Simulation summary

Compound, Symmetry, Method, VB1–VB2 splitting [eV]
NH4AlCl4, "I41/a, tetragonal", r2SCAN+rVV10, 0.00